DFT results

Ti3VSi4 in Pm, at 15 GPa / GGA-PBEsol / volume 13.0 Å³ per atom
Mg2AsBr in #166 / MACE-MPA-0 (machine-learned potential) / elastic constant C44 9.14 GPa
LuCuF2Cl2 in #99 / PBE+D3(BJ) / volume 17.4 Å³ per atom
Fe3Co2Ni in P-3m1, +0.75% biaxial strain in the (0001) plane / PET-OMat-S (machine-learned potential) / energy relative to the unstrained cell 1.458 meV/atom / mean in-plane stress, positive in tension 2.694 GPa
Hf3N2O3 in #63, uniaxial strain ε = -2.25% along [100] / GGA-PBE / electron effective mass 0.87 electron masses
SnGePb3 in Cm / r²SCAN / mean distance from the Pb site to its 4 nearest neighbours 2.896 Å
Au-In-Sn compound AuInSn2 in #164 / rev-vdW-DF2 (remark: doubtful: it includes the strain energy of another functional's geometry) / formation energy -0.07 eV per atom
scandium lead zirconium oxide Sc2PbZrO6 in #31 / MACE-MPA-0 (machine-learned potential) / volume 12.9 Å³ per atom